[DFT (PBEsol)] rhombohedral BiFeO3 [R3c], -1.5% biaxial strain in the (0001) plane: net moment = 0.0 μB per atom [measured: BiFeO3 (perovskite): saturation moment per atom 0.01 μB (in a saturating field, 5 K, weak ferromagnetism of canted antiferromagnet, epitaxial film, SQUID magnetometry)]
[PET-OMat-S (machine-learned potential)] Al2GaYN4 [P-42m] (remark: without LO-TO splitting): top optical phonon = 687 cm⁻¹